Calculated properties

hydroxylated wurtzite ZnO(0001) (5.6 bridging OH/nm²), surface Zn atom (bonded to 4 O; 1.3 Å below the adsorbate-free surface's top heavy atom) beside the adsorbed product of the step O-H* + Sn(OMe)4 → O-Sn(OMe)3* + MeOH, coverage 0.92 per nm² by r2SCAN ΔSCF on r2SCAN+rVV10 geometries (remark: its lab check passed, but had no case like this; the slab has an unscreened polarization field; the product may have lower forms) => final-state (screening) part of the Zn 2p3/2 shift (relative to the substrate's own line) 0.17 eV